First-principles data

When Mg3WO6 (space group No. 14) is calculated with HSE06, the calculated largest energy gap near the Fermi level is 4.654 eV and the calculated electronic gap between occupied and empty levels is 4.654 eV. We ran r²SCAN on the (100) facet of WRhPtNi (space group No. 119) (5.7 Å film) and found that its DOS within ~0.2 eV of E_F is 1.102 states/eV per atom. We ran r2SCAN+rVV10 on the (110) surface of La2RhSn4 (space group Amm2) (4.8 Å film) and found that its DOS within ~0.2 eV of E_F is 0.547 states/eV per atom. We ran HSE06 on the (010) facet of La2Mn2CGe2 (space group No. 12) (8.2 Å film) and found that its DOS within ~0.2 eV of E_F is 0.419 states/eV per atom, its electron spin polarization in an energy window around E_F is 15.45 % and its highest spin magnetic moment among all atomic sites is 3.332 μ_B. We ran revTPSS on the neutral point defect Hf_Pt in MgHfPtPd (space group No. 216) (32-atom cell, from the pure elements) (remark: doubtful: it includes the strain energy of another functional's geometry) and found that its E_form is 3.51 eV. When the neutral point defect Ti_Pd (site 2 of 4) in YTi2Pd9 (space group No. 123) (24-atom cell) is calculated with v2-sregTM, the DOS within ~0.4 eV of E_F is 0.534 states/eV per atom. We ran r²SCAN on the neutral point defect H_i in MgHf12Al3 (space group No. 123) (32-atom cell) and found that its DOS within ~0.4 eV of E_F is 0.729 states/eV per atom. We ran PBEsol on the (100) facet of Nb2WMo4 (space group No. 42) (4.7 Å film) and found that its surface energy σ is 3.39 J m⁻². When the (10-10) facet of K2MnGeF6 (space group No. 148) (7.0 Å film) is calculated with r²SCAN, the highest spin magnetic moment among all atomic sites is 4.254 μ_B. When Hf6CN (space group No. 163) is calculated with PBEsol, the elastic stiffness constant C33 is 274.5 GPa, the elastic stiffness constant C44 is 78.76 GPa and the Poisson's ratio (Voigt–Reuss–Hill average) is 0.289. When alpha-quartz SiO2 (space group P3221) is calculated with WC, the calculated largest energy gap near the Fermi level is 5.936 eV and the calculated electronic gap between occupied and empty levels is 5.936 eV. Measurements on it find a band gap of 9.0 eV (quartz, approximate). We ran vdW-DF3-opt2 on the (010) surface of Ni2GaS3 (space group Cc) (16.2 Å film) (remark: doubtful: it includes the strain energy of another functional's geometry) and found that its surface energy σ is 0.76 J m⁻².